According to r2SCAN, the (20$\bar{1}$) facet of Ag$_3$SrSb$_2$ (C2/m) has a surface energy of 0.45 J m⁻².
At the r2SCAN+rVV10 level, BiCoZr (F$\bar{4}$3m) shows a computed E$_g$ of 1.14 eV.
According to r2SCAN, the (110) facet of Pt$_8$V (I4/mmm) has a surface energy of 1.87 J m⁻².
At the r2SCAN level, Pr2Mn3CoGe4 (P-4m2) shows a shear modulus of 56 GPa and a Young's modulus of 140 GPa.